Calculated properties

1. Fe5Al in C2/m, Pt substituting for Fe (next to 8 Fe), 1 in 20: PBEsol substitution energy 0.04 eV
2. Ca2SnGeTe4 in P2/m, Pb substituting for Sn, 1 in 4: r²SCAN length of lattice vector a 7.731 Å, length of lattice vector b 4.456 Å, lattice constant c 7.782 Å, ⟨d_NN⟩ (dopant site, 6-fold coordination) 3.209 Å, volume change per atom 0.496 %
3. HfGe in Cmcm: HSE06 (remark: doubtful: it includes the strain energy of another functional's geometry) E_f -0.70 eV atom⁻¹
4. AgFeI4 in I-4, #82: PET-OMat-S (machine-learned potential) (remark: not the ground state) Hill shear modulus 2.91 GPa, modulus of elasticity (Hill average) 6.97 GPa, elastic stiffness coefficient c11 6.29 GPa, elastic stiffness coefficient c12 0.46 GPa, elastic stiffness coefficient c13 3.90 GPa, elastic stiffness coefficient c33 10.00 GPa